Simulation summary

optB86b-vdW gives a bilayer of SnSSe (Se-Sn-S from the bottom) on GaSe midway between AbbA BaC and AbbA CbA stacking (site order bottom to top, uppercase = anion, coherently strained layers) (remark: not checked against measurements) an electrostatic potential offset between vacuum plateaus (top minus bottom) of -409.3 mV.
rev-vdW-DF2 predicts that a two-layer vdW heterostructure stacked AbA CaC with MoSe2 beneath H-MoSTe (Te-Mo-S from the bottom) (site order bottom to top, uppercase = anion, coherently strained layers) (remark: not checked against measurements) has an electrostatic potential offset between vacuum plateaus (top minus bottom) of -1261.7 mV, an interlayer shear mode frequency in the rigid-layer approximation of 18.2 cm-1 and an out-of-plane rigid-layer mode frequency of 29.1 cm-1.
rev-vdW-DF2 predicts that a bilayer of BiTeCl (Te-Bi-Cl from the bottom) in AbC BaC stacking (sites labeled bottom to top, uppercase for anions and lowercase for cations) (remark: not checked against measurements) has an electrostatic potential offset between vacuum plateaus (top minus bottom) of -1901.7 mV, an interlayer shear mode frequency in the rigid-layer approximation of 14.1 cm-1 and an out-of-plane rigid-layer mode frequency of 22.7 cm-1.
optB86b-vdW gives an antiparallel bilayer of GaSe-type AlSe on GaSe in AbbA BaaB stacking (site order bottom to top, uppercase = anion, coherently strained layers) (remark: not checked against measurements) an electrostatic potential offset between vacuum plateaus (top minus bottom) of 30.0 mV, an interlayer shear mode frequency in the rigid-layer approximation of 13.5 cm-1 and an out-of-plane rigid-layer mode frequency of 28.2 cm-1.
rev-vdW-DF2 gives a bilayer of boron phosphide on MoSSe (Se-Mo-S from the bottom) midway between AbA Bc and AbA Ca stacking (site order bottom to top, uppercase = anion, coherently strained layers) (remark: not checked against measurements) an electrostatic potential offset between vacuum plateaus (top minus bottom) of -515.1 mV.
HSE06-D3(BJ) on r²SCAN+rVV10 geometries predicts that a bilayer of HfSSe (S-Hf-Se from the bottom) on HfSe2 midway between AbC AcB and AbC BaC stacking (sites lettered from the bottom, anions in capitals, strained to a common lattice) (remark: not checked against measurements) has an electrostatic potential offset between vacuum plateaus (top minus bottom) of -48.4 mV.
rev-vdW-DF2 predicts that a bilayer of PtSSe (Se-Pt-S from the bottom) on H-MoTe2 in AbA AbC stacking (sites lettered from the bottom, anions in capitals, strained to a common lattice) (remark: not checked against measurements) has an electrostatic potential offset between vacuum plateaus (top minus bottom) of -792.9 mV.
rev-vdW-DF2 gives a bilayer of GaSe-type GaInSe2 (Se-Ga-In-Se from the bottom) in AbbA AccA stacking (sites labeled bottom to top, uppercase for anions and lowercase for cations) (remark: not checked against measurements) an electrostatic potential offset between vacuum plateaus (top minus bottom) of -329.5 mV.
optB86b-vdW gives AP-AlSe/ZrS2 with GaSe-type AlSe above ZrS2, AbC BaaB stacking (site order bottom to top, uppercase = anion, coherently strained layers) (remark: not checked against measurements) an electrostatic potential offset between vacuum plateaus (top minus bottom) of 32.1 mV, an interlayer shear mode frequency in the rigid-layer approximation of 13.3 cm-1 and an out-of-plane rigid-layer mode frequency of 33.8 cm-1.
rev-vdW-DF2 predicts that AP-AlSe/HfSe2 with GaSe-type AlSe above HfSe2, AbC BaaB stacking (site order bottom to top, uppercase = anion, coherently strained layers) (remark: not checked against measurements) has an electrostatic potential offset between vacuum plateaus (top minus bottom) of -0.6 mV, an interlayer shear mode frequency in the rigid-layer approximation of 11.7 cm-1 and an out-of-plane rigid-layer mode frequency of 28.3 cm-1.
rev-vdW-DF2 predicts that SnSe2 under SnSSe (S-Sn-Se from the bottom), AbC AcB-stacked bilayer (site order bottom to top, uppercase = anion, coherently strained layers) (remark: not checked against measurements) has an electrostatic potential offset between vacuum plateaus (top minus bottom) of 232.7 mV, an interlayer shear mode frequency in the rigid-layer approximation of 17.7 cm-1 and an out-of-plane rigid-layer mode frequency of 28.6 cm-1.
HSE06-D3(BJ) on r²SCAN+rVV10 geometries predicts that AbBcA BaCcB-stacked bilayer In2S3 (α-In2Se3 structure) with the tetrahedral sides facing outward (P⊥ = 4 GPa, sites bottom → top, anions uppercase) (remark: not checked against measurements; a layer's own planes slip at some shifts, so it may keep its form only by symmetry) has an electrostatic potential offset between vacuum plateaus (top minus bottom) of -7.1 mV.
HSE06-D3(BJ) on r²SCAN+rVV10 geometries predicts that a bilayer of HfSSe (S-Hf-Se from the bottom) in AbC AbC stacking (sites labeled bottom to top, uppercase for anions and lowercase for cations) (remark: not checked against measurements) has an electrostatic potential offset between vacuum plateaus (top minus bottom) of -64.8 mV.
optB86b-vdW gives PtSSe (S-Pt-Se from the top) on ZrS2 in the AbC CbA stacking (site order bottom to top, uppercase = anion, coherently strained layers) (remark: not checked against measurements) an electrostatic potential offset between vacuum plateaus (top minus bottom) of -457.9 mV.
optB86b-vdW predicts that a bilayer of α-In2Se3-type Ga2Te3 (fourfold side down) in AbBcA BcCaB stacking (sites labeled bottom to top, uppercase for anions and lowercase for cations) (remark: not checked against measurements; rough, as the gap is nearly or fully closed; a layer's own planes slip at some shifts, so it may keep its form only by symmetry) has an electrostatic potential offset between vacuum plateaus (top minus bottom) of -882.7 mV, an interlayer shear mode frequency in the rigid-layer approximation of 13.8 cm-1 and an out-of-plane rigid-layer mode frequency of 19.6 cm-1.
HSE06-D3(BJ) on r²SCAN+rVV10 geometries predicts that a bilayer of GaSe-type Ga2SSe (S-Ga-Ga-Se from the bottom) on ZrS2 in AbC AccA stacking (site order bottom to top, uppercase = anion, coherently strained layers) (remark: not checked against measurements) has an electrostatic potential offset between vacuum plateaus (top minus bottom) of 211.3 mV.